A neutral At interstitial (At<sub>i</sub>) in LaNiO<sub>6</sub>At in P312 (calculated in a cell of 27 atoms) was studied in HSE06 (remark: doubtful: a hybrid seldom loses a moment, so this one has probably kept a false state from its start), where its calculated largest spacing between adjacent energy levels near the Fermi level equals 0.918 eV, its calculated ε(lowest unoccupied) − ε(highest occupied) equals 0.000 eV, its total magnetic moment per cell equals 0.000 Bohr magnetons and its max. atomic spin moment m<sub>s</sub> equals 0.000 Bohr magnetons.

A Rh substitutional on Ge (RhGe) in HfGeO<sub>4</sub> in C2/c (substituted fraction x = 1/4) was studied in r²SCAN, where its calculated largest spacing between adjacent energy levels near the Fermi level equals 1.048 eV and its calculated ε(lowest unoccupied) − ε(highest occupied) equals 0.541 eV.

A neutral vacant Zn site (VZn) (site 6 of 7) in Zn<sub>7</sub>S<sub>6</sub>Te in R3m (calculated in a cell of 42 atoms) was studied in PBEsol, where its calculated largest spacing between adjacent energy levels near the Fermi level equals 0.803 eV and its calculated ε(lowest unoccupied) − ε(highest occupied) equals 0.000 eV.

Within PBEsol, a Sn substitutional on Si (SnSi) in Lu<sub>2</sub>GeSiO<sub>7</sub> in Cm (substituted fraction x = 1/4) is found to have a calculated largest spacing between adjacent energy levels near the Fermi level of 3.718 eV and a calculated ε(lowest unoccupied) − ε(highest occupied) of 3.718 eV.

Within HSE06, a neutral O vacancy (site 2 of 3) in KCr3O8 in P-1 (36-atom cell) is found to have a calculated largest spacing between adjacent energy levels near the Fermi level of 1.925 eV, a calculated ε(lowest unoccupied) − ε(highest occupied) of 1.925 eV, a total magnetic moment per cell of 11 Bohr magnetons and a max. atomic spin moment m<sub>s</sub> of 2.514 Bohr magnetons.

Measurements on undoped SnO2 (tetragonal, P42/mnm) find a band gap of 3.6 eV. A Si substitutional on O (SiO) in cassiterite (SnO<sub>2</sub>) (substituted fraction x = 1/16) was studied in BEEF-vdW, where its calculated largest spacing between adjacent energy levels near the Fermi level equals 1.073 eV and its calculated ε(lowest unoccupied) − ε(highest occupied) equals 0.000 eV.

Within HSE06, a neutral vacant Cd site (VCd) (next to 2 S and 2 Se) in Cd<sub>4</sub>SSe<sub>3</sub> in Amm2 (calculated in a cell of 32 atoms) is found to have a calculated largest spacing between adjacent energy levels near the Fermi level of 1.730 eV and a calculated ε(lowest unoccupied) − ε(highest occupied) of 0.000 eV.

Mg<sub>3</sub>InAlO<sub>6</sub> (magnesium indium aluminum oxide) in R3m was studied in PBEsol+SOC, where its calculated largest spacing between adjacent energy levels near the Fermi level equals 2.663 eV and its calculated ε(lowest unoccupied) − ε(highest occupied) equals 2.663 eV.

In the lab, undoped Ca2SnO4 (Pbam) shows a band gap of 5.05 eV. A Bi substitutional on Sn (BiSn) in Ca<sub>2</sub>SnO<sub>4</sub> (calcium tin oxide) in Imma (substituted fraction x = 1/4) was studied in HSE06 (remark: doubtful: a hybrid seldom loses a moment, so this one has probably kept a false state from its start), where its calculated largest spacing between adjacent energy levels near the Fermi level equals 1.944 eV, its calculated ε(lowest unoccupied) − ε(highest occupied) equals 0.000 eV, its total magnetic moment per cell equals 0.000 Bohr magnetons and its max. atomic spin moment m<sub>s</sub> equals 0.000 Bohr magnetons.

A Te substitutional on S (TeS) (site 2 of 5) in ZrSn<sub>2</sub>S<sub>5</sub>Se in Cm (substituted fraction x = 1/15) was studied in LDA, where its calculated largest spacing between adjacent energy levels near the Fermi level equals 0.270 eV and its calculated ε(lowest unoccupied) − ε(highest occupied) equals 0.270 eV.

A Cu substitutional on Zn (CuZn) (site 3 of 3) in CdZn<sub>6</sub>O<sub>7</sub> (cadmium zinc oxide) in Imm2 (substituted fraction x = 1/12) was studied in HSE06, where its calculated largest spacing between adjacent energy levels near the Fermi level equals 1.886 eV, its calculated ε(lowest unoccupied) − ε(highest occupied) equals 1.886 eV, its total magnetic moment per cell equals 1 Bohr magnetons and its max. atomic spin moment m<sub>s</sub> equals 0.760 Bohr magnetons.

Within HSE06, a W substitutional on Sn (WSn) (site 2 of 2) in Sn<sub>2</sub>GeSiO<sub>8</sub> in Imm2 (substituted fraction x = 1/8) is found to have a calculated largest spacing between adjacent energy levels near the Fermi level of 1.541 eV, a calculated ε(lowest unoccupied) − ε(highest occupied) of 0.867 eV, a total magnetic moment per cell of 2 Bohr magnetons and a max. atomic spin moment m<sub>s</sub> of 1.037 Bohr magnetons.

Neutral O at an interstitial site (O<sub>i</sub>) in Sc<sub>5</sub>Al<sub>3</sub>N<sub>8</sub> (scandium aluminum nitride) in P4mm (calculated in a cell of 32 atoms) was studied in DD-RSH-CAM, where its calculated largest spacing between adjacent energy levels near the Fermi level equals 1.771 eV and its calculated ε(lowest unoccupied) − ε(highest occupied) equals 1.771 eV.

A neutral Mg-on-Sn antisite (MgSn) (site 1 of 2) in MgSn<sub>2</sub>ZnO<sub>4</sub> (magnesium tin zinc oxide) in Pm (calculated in a cell of 32 atoms) was studied in RS-DDH, where its calculated largest spacing between adjacent energy levels near the Fermi level equals 2.785 eV and its calculated ε(lowest unoccupied) − ε(highest occupied) equals 2.785 eV.

A Si substitutional on C (SiC) in RbC<sub>2</sub>O<sub>2</sub> in P-1 (substituted fraction x = 1/12) was studied in HSE06, where its calculated largest spacing between adjacent energy levels near the Fermi level equals 3.858 eV and its calculated ε(lowest unoccupied) − ε(highest occupied) equals 3.858 eV.

Within B3LYP, WMoS3Se in P-3m1 is found to have a calculated largest spacing between adjacent energy levels near the Fermi level of 1.524 eV and a calculated ε(lowest unoccupied) − ε(highest occupied) of 1.524 eV.

BaMnS<sub>2</sub>O<sub>8</sub> in R-3 was studied in HISS, where its calculated largest spacing between adjacent energy levels near the Fermi level equals 7.367 eV, its calculated ε(lowest unoccupied) − ε(highest occupied) equals 7.367 eV and its max. atomic spin moment m<sub>s</sub> equals 4.519 Bohr magnetons.

In experiments on MgBi2O6 (P42/mnm), the optical gap is 1.61 eV (diffuse reflectance). Within B3LYP+SOC, trirutile MgBi<sub>2</sub>O<sub>6</sub> is found to have a calculated largest spacing between adjacent energy levels near the Fermi level of 1.270 eV and a calculated ε(lowest unoccupied) − ε(highest occupied) of 1.270 eV.

A neutral Al-on-In antisite (AlIn) (site 1 of 3) in In<sub>3</sub>Ga<sub>3</sub>Al<sub>2</sub>As<sub>8</sub> (indium gallium aluminum arsenide) in R3m (calculated in a cell of 64 atoms) was studied in r²SCAN, where its calculated largest spacing between adjacent energy levels near the Fermi level equals 0.411 eV and its calculated ε(lowest unoccupied) − ε(highest occupied) equals 0.411 eV.

Within HSE06, Se substituting for Br in Ag2HgBr4 in I-42m (1 in 20) is found to have a calculated largest spacing between adjacent energy levels near the Fermi level of 1.286 eV, a calculated ε(lowest unoccupied) − ε(highest occupied) of 1.067 eV, a total magnetic moment per cell of 1 Bohr magnetons and a max. atomic spin moment m<sub>s</sub> of 0.448 Bohr magnetons.

A neutral vacant Fr site (VFr) (8-fold site) in Fr<sub>2</sub>AsP<sub>2</sub> in Fmmm (calculated in a cell of 30 atoms) was studied in DD-r2SCANH, where its calculated largest spacing between adjacent energy levels near the Fermi level equals 1.080 eV, its total magnetic moment per cell equals 1 Bohr magnetons and its max. atomic spin moment m<sub>s</sub> equals 0.068 Bohr magnetons.

Within WC, a neutral vacant Hf site (VHf) (next to 5 S and 1 Se) in a sheet of Hf<sub>3</sub>S<sub>3</sub>Se<sub>2</sub>Te (calculated in a cell of 27 atoms) is found to have a calculated largest spacing between adjacent energy levels near the Fermi level of 0.930 eV and a calculated ε(lowest unoccupied) − ε(highest occupied) of 0.930 eV.

A neutral O vacancy (site 4 of 5) in MgCdZn3O5 in Cm (30-atom cell) was studied in HSE06, where its calculated largest spacing between adjacent energy levels near the Fermi level equals 2.692 eV and its calculated ε(lowest unoccupied) − ε(highest occupied) equals 2.692 eV.

CaWO<sub>4</sub> (calcium tungsten oxide) in C2/c was studied in DD-RSH-CAM, where its calculated largest spacing between adjacent energy levels near the Fermi level equals 7.500 eV and its calculated ε(lowest unoccupied) − ε(highest occupied) equals 7.500 eV.